First-principles data

- PbZnS2 (R3m): HSE06@PBE calculated energy gap 1.1 eV
- rhombohedral bismuth ferrite (R3c, no. 161), at 3 GPa: PBEsol largest single-site spin moment (m_max) 3.881 μB; vs experimental value: BiFeO3 (R3c) at ambient pressure: ordered moment = 3.75 μB (for Fe)